First-principles data

trigonal ordered Mg0.25Cd0.25Zn0.5S (P3m1), ε_biax = -2% in the (0001) plane / r²SCAN / out-of-plane strain ε⊥ for the (0001) orientation: 1.445 %
monoclinic Y2Sc3N5 (C2/m) / PBE / atomic volume: 12.9 Å³ per atom